Simulation summary

## orthorhombic In3BP4 [Amm2, No. 38]
SCAN results
calculated direct gap E_g,dir: 0.337 eV

## triclinic KPH [P1, No. 1], +3% [100] uniaxial strain, lateral dimensions fixed
GW (G0W0 from r2SCAN) results
calculated direct gap E_g,dir: 3.852 eV

## rhombohedral Li3Na2RbP2 [R-3m, No. 166]
DD-r2SCANH results
calculated direct gap E_g,dir: 2.343 eV

## trigonal PtSnZrSe6 [P3m1, No. 156], biaxial ε_∥ = +3%, (0001) plane
r2SCAN+D3(BJ) results
remark: doubtful: the gap is so narrow that the bands may be crossed or inverted
calculated direct gap E_g,dir: 0.780 eV

## orthorhombic KAsHf2O6 [Amm2, No. 38]
PBE0@PBE results
calculated direct gap E_g,dir: 5.991 eV

## tetragonal CuLiPb2S2F2 [P-4m2, No. 115]
HSE results
calculated direct gap E_g,dir: 2.052 eV

## hexagonal zinc(II) selenide, +3% [11-20] uniaxial strain, lateral dimensions fixed
SOGGA11 results
calculated direct gap E_g,dir: 1.665 eV
experimental value: unstrained ZnSe (wurtzite, P63mc): band gap = 2.83 eV

## rhombohedral Cd2HgS2Se [R3m, No. 160]
SCAN0 results
calculated direct gap E_g,dir: 1.704 eV

## trigonal Zn3Pb3S2Se4 [P3m1, No. 156], using the Hg3Zn3S2Se4 cell parameters
HSE results
calculated direct gap E_g,dir: 1.682 eV

## orthorhombic yttrium(III) sulfide [Fddd, No. 70]
GGA-PBEsol results
calculated direct gap E_g,dir: 1.671 eV
experimental value: Y2S3 (monoclinic, P21/m): band gap = 2.58 eV

## triclinic C3H5NTe2 [P-1, No. 2]
HSE06+D3(BJ) results
calculated direct gap E_g,dir: 2.784 eV
G_VRH: 4.73 GPa
E_Hill: 12.32 GPa
Poisson's ratio (Hill): 0.303

## rhombohedral ScGe2BiSe5 [R3m, No. 160]
HSE03 results
calculated direct gap E_g,dir: 0.480 eV